DFT results

When a 3-layer stack of GaS in AbbA CaaC AccA stacking (atomic planes listed from the bottom, A/B/C for anions and a/b/c for cations) is calculated with HSE06 on r²SCAN+rVV10 geometries (remark: not checked against measurements), the valence band maximum relative to the vacuum above (at 0.12 of the way from Γ to M) is -6.353 eV, the share of the valence band maximum on layer 1 from the bottom is 25 %, the share of the valence band maximum on layer 2 from the bottom is 52 %, the share of the valence band maximum on layer 3 from the bottom is 23 %, the conduction band minimum relative to the vacuum above (at M) is -3.705 eV and the share of the conduction band minimum on layer 1 from the bottom is 16 %.